First-principles data

Tl₃HBr₄ (Pmn2₁); r²SCAN+rVV10; theoretical VBM–CBM gap: 2.8 eV